DFT results

periodic (110) heterostructure of alternating SrTiO3 and LaScO3 perovskite layers, 1 and 1 cation planes in turn, stress-free, space group P21, pseudocubic axes a ≤ b / PBEsol on r²SCAN+rVV10 geometries (remark: not checked against measurements) / mean Born effective charge of Sc along a: 4.52 e / mean Born effective charge of Sc along b: 4.88 e / mean Born effective charge of Sc along c: 4.25 e / mean Born effective charge of Ti along a: 5.66 e / mean Born effective charge of Ti along b: 5.87 e / mean Born effective charge of Ti along c: 5.79 e
a free-standing (111) film of 5 cation layers cut from monoclinic (P21/c) HfO2, with 1 NH3 taken up on each face per 49 Å² cell / one-shot HSE06 on r²SCAN+rVV10 orbitals and geometries (remark: not checked against measurements; sensitive to the arrangement of H; the k-mesh can miss a band edge) / electron affinity (from the bulk band edge, mean of both faces): 1.12 eV
O vacancy with 2 added H atoms near the amorphous HfO2/amorphous InGa3Zn2O8 interface, 2.5 Å into the amorphous InGa3Zn2O8 from interface 1 / DFT (r2SCAN) (remark: one site in one model; includes a wider rearrangement of the stack; a lower structure may be missing; the passivant doesn't stay bonded at the defect; not checked against measurements) / binding energy (positive if bound) relative to 2 free H atoms (Fermi level at the VBM of amorphous InGa3Zn2O8): 9.71 eV / binding energy (positive if bound) relative to 2 free H atoms (Fermi level at mid-gap of amorphous InGa3Zn2O8): 8.00 eV / binding energy (positive if bound) relative to 2 free H atoms (Fermi level at the CBM of amorphous InGa3Zn2O8): 6.29 eV
bare W(110), reaction HfCp(NMe2)3 → Hf(C5H5)(NMe2)2* + NMe2* (HfCp(NMe2)3 = (cyclopentadienyl)tris(dimethylamido)hafnium) at a full inhibitor layer of benzotriazole (bound by benzotriazole → C6H5N3*; 2.0 per nm²), 1.48 nm² cell, gas at 10 Pa / transition-state theory on rev-vdW-DF2//r²SCAN+rVV10 (remark: not checked against measurements; an unconfirmed saddle; the product can fall back, so it assumes a further step that takes 1 s; with estimated vibrations) / log10 of the net rate per site in s⁻¹, ignoring competing reactions (150 °C): -26.3 / log10 of the net rate per site in s⁻¹, ignoring competing reactions (250 °C): -25.1 / log10 of the net rate per site in s⁻¹, ignoring competing reactions (350 °C): -24.2
amorphous In-Ga-Zn oxide (In:Ga:Zn = 4:1:1), O atom (bonded to 3 In and 1 Zn; 2.64 Å from the defect) at interstitial H (charge -1; as H on metal; nearest metals In at 1.9 Å, In at 2.2 Å, In at 2.5 Å, In at 2.6 Å and Zn at 3.2 Å) / DFT (r2SCAN) (remark: not checked against measurements; a learned potential made the glass; usually not the lowest form at this charge; includes a lasting rearrangement of the glass; without the cell's charged background, about 0.2 eV higher per unit of positive charge; with the core hole its sign may differ) / initial-state O 1s binding-energy shift (relative to its element's mean in the defect-free film): -0.48 eV / initial-state O 1s binding-energy shift (relative to the same atom without the defect): -0.23 eV
interstitial H in amorphous In-Zn oxide (In:Zn = 5:1) / DD-PBE0 (remark: a learned potential made the glass; not checked against measurements; in r2SCAN it would probably ionise first at some sites; a larger cell would probably lower r2SCAN's barrier at some sites) / standard deviation over sites of the lowest single-hop barrier (charge -1, H moves among the metals): 0.38 eV
CaSi2 [R-3m], Ca vacancy / r²SCAN + dilute-defect thermodynamics (remark: this method missed its lab check on diffusion in compounds) / effective (Arrhenius) formation energy at 300 °C (stoichiometric crystal): 0.99 eV / effective (Arrhenius) formation energy at 300 °C (0.2 at.% excess Ca): 2.96 eV / effective (Arrhenius) formation energy at 300 °C (0.2 at.% excess Si): 0.00 eV
calcium nickel phosphide CaNi2P2 [I4/mmm], r2SCAN structure / r²SCAN + Boltzmann transport with a constant mean free path (remark: not checked against measurements) / transverse orbital magnetoresistance Δρ/ρ (averaged over three axes, with field times mean free path at 100 T nm): 0.35 % / transverse orbital magnetoresistance Δρ/ρ (averaged over three axes, with field times mean free path at 1000 T nm): 16 % / longitudinal orbital magnetoresistance Δρ/ρ (averaged over three axes, with field times mean free path at 100 T nm): 0.17 % / longitudinal orbital magnetoresistance Δρ/ρ (averaged over three axes, with field times mean free path at 1000 T nm): 9.7 %
gas-phase dissociation SeH(vinyl)⁺ → SeH + C2H3⁺ / ωB97M-V//ωB97X-D3(BJ) (remark: not checked against measurements) / dissociation energy at 0 K: 2.98 eV
amorphous Al2O3 with 7.2 OH per nm², MoCl5 adsorbed on a full inhibitor layer of HCOOH (bound by HCOOH + OH* → CHO2* + H2O; 4.5 per nm²), less one molecule per cell,, 1.11 nm² cell / transition-state theory on HSE06-D3(BJ)//r²SCAN+rVV10 (remark: not checked against measurements; one patch of a glass that a learned potential made; the slab has a lower form; with estimated vibrations) / Arrhenius activation energy of molecular desorption (400 °C): 1.59 eV / log10 of the rate constant of molecular desorption in s⁻¹ (250 °C): 2.1 / log10 of the rate constant of molecular desorption in s⁻¹ (400 °C): 5.6 / log10 of the rate constant of molecular desorption in s⁻¹ (550 °C): 7.7
Co [P63/mmc], Cr_Co at a basal <a>-type edge dislocation, Burgers vector 1/3⟨11-20⟩, line along ⟨1-100⟩, glide plane (0001), one defect per 8.7 Å of line / r²SCAN on RPBE geometries (remark: this method missed its lab check in other metals; only the best place tried, as it's hardly bound or is repelled; this method wrongly puts fcc cobalt below hcp) / binding energy to the dislocation (positive if they attract): -0.02 eV
the aqueous cleavage of the Si-O bond of SiF3-OGe(OH)3 (a cluster model of SiGe's oxide) by HF with H3O⁺, 3 further explicit waters, etchant at 1 mol/L, its parts already together, associative path / PBE0-D3(BJ)/SMD//B3LYP-D4 (remark: this method missed its lab check; the change with temperature is unreliable) / log10 of the Eyring rate per bond in s⁻¹ (80 °C, 1 mol/L of preassociated etchant): 5.1